At the r²SCAN+rVV10 level, monoclinic CaHPO<sub>4</sub>·2H<sub>2</sub>O (No. 9) shows a hole mass (at 13° from c) of 5.0 m_e and a hole mass (at 13° from the normal to the bc plane) of 20 m_e. According to r2SCAN meta-GGA, monoclinic YAcW<sub>2</sub>N<sub>6</sub> (yttrium actinium tungsten nitride) (No. 15) has a hole mass (at 22° from [10−1]) of 0.80 m_e, a hole mass (along b) of 1.7 m_e and a hole mass (at 10° from [101]) of 3.6 m_e.